Simulation summary

formula; case; functional; remark; activation energy relative to the separately adsorbed reactants [eV]
Al(N(CH3)2)3* + TaI5* → Al(N(CH3)2)3I* + TaI4* on the Al-terminated Al3Ta(110) surface; -; optB88-vdW//rev-vdW-DF2; the same calculation in rev-vdW-DF2 missed its lab check; 0.94
adsorbed BF + adsorbed H → adsorbed HF + adsorbed B over Rh(111); -; RPBE//rev-vdW-DF2; -; 2.44
reaction of adsorbed MoO(NH)Cl2 with adsorbed H to produce adsorbed MoO(NH)Cl and HCl on the Mo/N-terminated (001) surface of β-Mo2N; -; rev-vdW-DF2; "this method missed its lab check; the program warned about an electronic state; only an estimate, as no saddle converged"; 2.41
conversion of adsorbed AlH3Cl and adsorbed Rh(CO)2 into adsorbed RhH(CO)2 and adsorbed AlH2Cl on Al/Rh-terminated RhAl(110); -; r2SCAN+rVV10//rev-vdW-DF2; "the same calculation in rev-vdW-DF2 missed its lab check; the saddle has no imaginary mode on a rigid slab"; 1.17
reaction Ru(EtCp)(dmpd)* + H* → Ru(EtCp)* + Hdmpd* on Ru(10-11); Hdmpd: 2,4-dimethyl-1,3-pentadiene, dmpd: 2,4-dimethylpentadienyl; r2SCAN+rVV10//rev-vdW-DF2; "the same calculation in rev-vdW-DF2 missed its lab check; the path may rise further; only an estimate, as no saddle converged"; 0.85
reaction of adsorbed NH3 with adsorbed O to form adsorbed NH2 and adsorbed OH on the Si-terminated (112) surface of MoSi2 in the tetragonal structure; -; rev-vdW-DF2; "this method missed its lab check; the surface itself rearranges; the barrier may be too low, as DFT didn't follow the whole path; a lower minimum lies just before the saddle"; 0.20
surface step CCHCH2CHCCH2CH2CHO* + O* → CCHCH2CHCCH2CH2CO* + OH* on the (111) face of iridium; -; RPBE//rev-vdW-DF2; -; 0.64
surface reaction Al(CH3)2(ads) + WBr5(ads) → Al(CH3)2Br(ads) + WBr4(ads) on W(110); -; optB88-vdW//rev-vdW-DF2; "the same calculation in rev-vdW-DF2 missed its lab check; close to its periodic image, so may depend on the cell's size; only an estimate, as no saddle converged; a reactant or product has no intact minimum; the top lies below the separated reactants or products"; -0.21